Calculated properties

1. Sr₃Fe₂TeO₉ (No. 165): r2SCAN+U mean Sr Bader volume 15.7 Å3, mean Fe Bader volume 7.5 Å3, mean Te Bader volume 8.2 Å3, mean O Bader volume 12.8 Å3
2. Ba₃SrTa₂O₉ (No. 194): DFT-r2SCAN hole eff. mass (ab plane) 2.3 m0, effective hole mass along the crystallographic c axis 38 m0